crystal & space group & case & functional & remark & result \\
\hline
HfZrNbS6 & P3m1 & neutral Zr-on-Nb antisite, 36-atom cell & PBE+D3(BJ) & - & average DOS within approximately ±0.4 eV of the Fermi level 0.232 states/eV per atom \\
RuB2-type OsB2 & - & neutral B monovacancy, 24 atoms/cell & PBE & - & average DOS within approximately ±0.4 eV of the Fermi level 0.192 states/eV per atom \\
Sb2Te3 & Immm, No. 71 & - & PBEsol & - & average DOS within approximately ±0.4 eV of the Fermi level 0.619 states/eV per atom \\
Hf2Au & I4/mmm, No. 139 & Zr dopant on a Hf site, -0.75% (001) epitaxial strain, dopant fraction 1/18 & r2SCAN+SOC & - & average DOS within approximately ±0.4 eV of the Fermi level 0.416 states/eV per atom \\
In & P6_3/mmc, No. 194 & - & PBEsol & - & average DOS within approximately ±0.4 eV of the Fermi level 0.498 states/eV per atom \\
TiTaC2 & Pmmn & V substituting for Ti, 1 in 8 & r²SCAN & - & average DOS within approximately ±0.4 eV of the Fermi level 0.293 states/eV per atom \\
VW2NbS8 & P3m1 & neutral S-on-W antisite (site 2 of 2), 36-atom cell & PBE+D3(BJ) & - & average DOS within approximately ±0.4 eV of the Fermi level 0.379 states/eV per atom; degree of spin polarisation around EF -9.32 %; total spin magnetic moment of the cell 2.454 μ_B; largest local magnetic moment (spin contribution) 0.768 μ_B \\
ScS & Immm & - & LDA & - & average DOS within approximately ±0.4 eV of the Fermi level 0.513 states/eV per atom \\
AgCdSb & F-43m, No. 216 & S dopant on a Sb site, 1 of 8 replaced & PBEsol & - & average DOS within approximately ±0.4 eV of the Fermi level 0.326 states/eV per atom \\
ZrMoN2 & P-6m2, No. 187 & O dopant on a N site, 1 of 18 replaced & LAK & - & average DOS within approximately ±0.4 eV of the Fermi level 0.432 states/eV per atom \\
Ba2Ag2CS & P-6m2 & - & PBE & - & average DOS within approximately ±0.4 eV of the Fermi level 0.201 states/eV per atom \\
ZrWC2 & P-6m2, No. 187 & Hf dopant on a Zr site, dopant: Hf, 25% & SCAN & - & average DOS within approximately ±0.4 eV of the Fermi level 0.509 states/eV per atom \\
CeCo2Si2 & I4/mmm, No. 139 & neutral Si monovacancy, 25 atoms/cell & PBEsol & doubtful: the average over energy may be far from the value at the Fermi level itself, and can even change the other way & average DOS within approximately ±0.4 eV of the Fermi level 1.438 states/eV per atom \\
NbW2Mo & Pmmm, No. 47 & - & revPBE & - & average DOS within approximately ±0.4 eV of the Fermi level 0.452 states/eV per atom \\
B2 MgTl & Pm-3m & - & LDA & - & average DOS within approximately ±0.4 eV of the Fermi level 0.389 states/eV per atom \\
PdPtAs4 & P21/c & - & optB88-vdW & - & average DOS within approximately ±0.4 eV of the Fermi level 0.168 states/eV per atom \\
Hf3ZrN4 & Pm-3m, No. 221 & - & PBE & - & average DOS within approximately ±0.4 eV of the Fermi level 0.307 states/eV per atom \\
AuCuSn2 & P3m1, No. 156 & Bi dopant on a Sn site (site 2 of 6), dopant: Bi, 16.7% & LAK & doubtful & average DOS within approximately ±0.4 eV of the Fermi level 0.380 states/eV per atom \\
GaBNSb & R3m, No. 160 & Zn dopant on a B site, 1 of 7 replaced & rev-vdW-DF2 & - & average DOS within approximately ±0.4 eV of the Fermi level 0.175 states/eV per atom \\
CuInSnO4 & Imma, No. 74 & - & vdW-DF-cx & - & average DOS within approximately ±0.4 eV of the Fermi level 0.252 states/eV per atom; degree of spin polarisation around EF -31.06 %; largest local magnetic moment (spin contribution) 0.190 μ_B \\
Ca2Pb3SnSb2 & P-4m2, No. 115 & - & r²SCAN & - & average DOS within approximately ±0.4 eV of the Fermi level 0.499 states/eV per atom \\
NbWS2Se2 & P-6m2, No. 187 & neutral W monovacancy, 24 atoms/cell & PBE & - & average DOS within approximately ±0.4 eV of the Fermi level 0.732 states/eV per atom \\
NiO & Fm-3m, No. 225 & Cu dopant on a Ni site, dopant: Cu, 6.25% & PBE & not the ground state; doubtful & average DOS within approximately ±0.4 eV of the Fermi level 0.580 states/eV per atom; total spin magnetic moment of the cell 25.76 μ_B; largest local magnetic moment (spin contribution) 1.459 μ_B \\
TaWO4 & P-6m2, No. 187 & Nb dopant on a Ta site, 1 of 4 replaced & rVV10 & - & average DOS within approximately ±0.4 eV of the Fermi level 0.335 states/eV per atom \\